crystal & system & theory & remark & ΔE‡ (from the adsorbed state) [eV] & E$_{TS}$ relative to separated reactants [eV] & reverse activation energy from the adsorbed products [eV] \\
\hline
α-quartz SiO$_{2}$(10-10) hydroxylated with 7.6 vicinal silanols per square nanometre & reaction O-H* + AlMe3 → O-AlMe2* + CH4 (first ligand exchange), surface cell area 1.31 nm² & rev-vdW-DF2//r2SCAN+rVV10 & r2SCAN+rVV10 missed its lab check on barriers & 0.34 & -0.59 & 2.15 \\